Calculated properties

DFT-HSE06 gives fluorine at the oxygen position paired with tin at the silicon position (FO–SnSi) in α-quartz SiO2 (P3221) (charge 0, spin 1/2, about C1 symmetry, nucleus: F with 1 Si at 1.58 Å, part of the defect, 2.9 Å from the atom with the most spin) (remark: in a test radical the isotropic part was over 25% off the all-electron value) a principal value of A(¹⁹F) with the smallest magnitude of 3.41 MHz, a middle-magnitude ¹⁹F HFC tensor principal component of 3.51 MHz, a largest-magnitude principal value of the ¹⁹F hyperfine tensor of 6.87 MHz and a core spin-polarization component of the ¹⁹F isotropic HFCC of 0.17 MHz.